crystal, functional, remark, 0 K thermochemical threshold energy [eV]
CF + O⁻ channel of DEA to gaseous FCO, B2GP-PLYP-D3(BJ)//ωB97X-D3(BJ), not checked against measurements, 5.48
GaF + Br⁻ channel of DEA to gaseous GaFBr, CCSD(T)//ωB97X-D3(BJ), not checked against measurements, -2.00